a-HfO2 (6.7 F/nm²), surface Hf atom (bonded to 7 O, and to O of the adsorbate; 4.6 Å below the adsorbate-free surface's top heavy atom) beside reacted HCOOH (split into CHO2 (on Hf) and H (on O)), coverage = 0.84/nm2; r2SCAN on r2SCAN+rVV10 geometries (remark: one small patch, and a learned potential made the glass; the surface is metastable, as it has a lower form; other products may be lower); Bader charge of Hf (ground state): 2.63 e; Bader charge of Hf (with the core hole, counting its charge): 2.78 e